Calculated properties

1. Mn12Ge5 (manganese germanide) (space group R32, No. 155): DFT-r2SCAN stiffness coefficient c11 130 GPa, stiffness coefficient c12 58.5 GPa, stiffness coefficient c13 43.9 GPa, stiffness coefficient c33 103 GPa, stiffness coefficient c44 51.2 GPa, stiffness coefficient c14 8.1 GPa
2. Fe3(HPO4)4·4H2O (space group P2_1/c, No. 14): r2SCAN+U stiffness coefficient c46 0.9 GPa
3. Ca(ClO2)2 (space group Ccce, No. 68): r2SCAN+rVV10 stiffness coefficient c11 103 GPa, stiffness coefficient c12 16.7 GPa, stiffness coefficient c13 42.6 GPa, stiffness coefficient c22 38.8 GPa, stiffness coefficient c23 18.5 GPa, stiffness coefficient c33 95.5 GPa
4. Mo-Ni compound MoNi (space group P2_1/m, No. 11): DFT-r2SCAN stiffness coefficient c44 107 GPa, stiffness coefficient c55 66.3 GPa, stiffness coefficient c66 88.0 GPa, stiffness coefficient c15 -19.8 GPa, stiffness coefficient c25 -37.3 GPa, stiffness coefficient c35 57.8 GPa
5. C12H8CaN2O6 (space group P2_1/c, No. 14): r2SCAN+rVV10 stiffness coefficient c46 6.5 GPa
6. Mn-Rh-Sn compound MnRhSn (space group P6_3/mmc, No. 194): DFT-r2SCAN stiffness coefficient c11 232 GPa, stiffness coefficient c12 161 GPa, stiffness coefficient c13 65.9 GPa, stiffness coefficient c33 228 GPa, stiffness coefficient c44 26.1 GPa
7. V-Ni-Ir compound VNi4Ir (space group C2/m, No. 12): DFT-r2SCAN stiffness coefficient c11 421 GPa, stiffness coefficient c12 171 GPa, stiffness coefficient c13 149 GPa, stiffness coefficient c22 430 GPa, stiffness coefficient c23 133 GPa, stiffness coefficient c33 455 GPa
8. Hf-Ni-Cu compound HfNiCu (space group Cmcm, No. 63): DFT-r2SCAN stiffness coefficient c44 53.2 GPa, stiffness coefficient c55 101 GPa, stiffness coefficient c66 79.7 GPa
9. TaWS4 (tantalum tungsten sulfide) (space group Cmm2, No. 35): r2SCAN+rVV10 (remark: elastically unstable) stiffness coefficient c11 233 GPa, stiffness coefficient c12 11.3 GPa, stiffness coefficient c13 60.2 GPa, stiffness coefficient c22 49.8 GPa, stiffness coefficient c23 3.0 GPa, stiffness coefficient c33 230 GPa
10. YPtGe (yttrium platinum germanide) (space group Pnma, No. 62): DFT-r2SCAN stiffness coefficient c44 77.2 GPa, stiffness coefficient c55 63.8 GPa, stiffness coefficient c66 46.4 GPa
11. Cr-Ni-Ru compound CrNi2Ru (space group Pmmn, No. 59): DFT-r2SCAN stiffness coefficient c11 364 GPa, stiffness coefficient c12 118 GPa, stiffness coefficient c13 113 GPa, stiffness coefficient c22 331 GPa, stiffness coefficient c23 145 GPa, stiffness coefficient c33 373 GPa
12. Mg-Ag compound Mg3Ag2 (space group I4/mmm, No. 139): DFT-r2SCAN stiffness coefficient c11 81.2 GPa, stiffness coefficient c12 55.8 GPa, stiffness coefficient c13 51.2 GPa, stiffness coefficient c33 71.0 GPa, stiffness coefficient c44 55.2 GPa, stiffness coefficient c66 56.1 GPa